PET-OMat-S (machine-learned potential) predicts that HfIrSi [P-62m] has a mean atomic volume of 15.8 A^3/atom.

PBE gives MgZn2Te3 [P3m1] a theoretical band gap E_g of 1.22 eV.

PBEsol predicts that MgPb2Se2Te [P-3m1, no. 164] (+0.8% strain applied along the [0001] axis) has a lowest Γ-point phonon frequency excluding acoustic modes (imaginary reported as negative) of 51.08 1/cm.

PBE predicts that MgCoAu [Amm2] (at 10 GPa) has a total magnetic moment per atom of 0.45 μB per atom.

PBE gives NbGaC2 [P6_3mc, no. 186] a lowest Γ-point phonon frequency excluding acoustic modes (imaginary reported as negative) of 72.62 1/cm.

MACE-MPA-0 (machine-learned potential) gives Hf2ScKO6 [Pmm2, no. 25] a formation energy from the elements of -3.27 eV atom⁻¹.

r2SCAN gives Co4Mn4CN [P4/mmm, no. 123] a total DOS at the Fermi energy of 0.716 states/eV per atom, an electron spin polarization in an energy window around E_F of 13.39 % and a largest atomic spin magnetic moment of 2.665 μ_B.

r2SCAN gives AlRh [Pm-3m, no. 221] (at the lattice parameters of NiAl) a density of electronic states g(E) within roughly 0.2 eV on either side of the Fermi level of 0.185 states/eV per atom and an avg. Fermi velocity v_F of 7.150 10⁵ m/s.